Task: estimate the r²SCAN+rVV10 result for CsSSe (P-1, triclinic).
Answer: volume 35.2 Å³/atom